Computed values

## tetragonal Mn6GeSi in P4/mmm, #123
DFT-r2SCAN results
mean Bader basin volume (Mn): 12.1 Å³
mean Bader basin volume (Ge): 17.5 Å³
mean Bader basin volume (Si): 16.1 Å³

## trigonal Ce2PbAt2 in P-3m1, #164
r2SCAN+rVV10 results
mean Bader basin volume (Ce): 24.6 Å³
mean Bader basin volume (Pb): 45.9 Å³
mean Bader basin volume (At): 54.6 Å³

## monoclinic KW6O14(PO4)2 in Pm, #6
r2SCAN+U results
mean Bader basin volume (K): 18.8 Å³
mean Bader basin volume (W): 9.2 Å³
mean Bader basin volume (P): 2.7 Å³
mean Bader basin volume (O): 15.0 Å³

## tetragonal Sr6Cu3P5 in P42mc, #105
r2SCAN+rVV10 results
mean Bader basin volume (Sr): 22.1 Å³
mean Bader basin volume (Cu): 25.1 Å³
mean Bader basin volume (P): 39.5 Å³

## rhombohedral BaAu2In in R-3m, #166
DFT-r2SCAN results
mean Bader basin volume (Ba): 28.4 Å³
mean Bader basin volume (Au): 29.6 Å³
mean Bader basin volume (In): 23.8 Å³

## orthorhombic CdGaCl3 in Pnma, #62
r2SCAN+rVV10 results
mean Bader basin volume (Cd): 15.7 Å³
mean Bader basin volume (Ga): 24.0 Å³
mean Bader basin volume (Cl): 28.2 Å³

## cubic TiMnFeGe in F-43m, #216
DFT-r2SCAN results
mean Bader basin volume (Ti): 10.5 Å³
mean Bader basin volume (Mn): 12.9 Å³
mean Bader basin volume (Fe): 13.6 Å³
mean Bader basin volume (Ge): 17.7 Å³

## trigonal BaSn6Te8 in P-3, #147
r2SCAN+rVV10 results
mean Bader basin volume (Ba): 32.0 Å³
mean Bader basin volume (Sn): 25.3 Å³
mean Bader basin volume (Te): 40.4 Å³